DFT results

- CdI2-type SnSe<sub>2</sub>: GW (G₀W₀@PBE) theoretical VBM–CBM gap 0.79 eV [measured: band gap 1.03 eV]